- CsCl-type TlY in Pm-3m, cubic: PBEsol density of states within about 0.2 eV of the Fermi level 0.713 states/eV per atom, mean Fermi velocity 3.745 10⁵ m/s, shear modulus (Hill average) 19.72 GPa, Young's modulus (Hill average) 53.44 GPa, elastic constant C11 71.47 GPa, elastic constant C12 56.17 GPa
- Heusler AlRu2Nb: PBEsol density of states within about 0.2 eV of the Fermi level 0.081 states/eV per atom, shear modulus (Hill average) 126.2 GPa, Young's modulus (Hill average) 324.2 GPa, elastic constant C11 432.7 GPa, elastic constant C12 160.4 GPa, elastic constant C44 119.9 GPa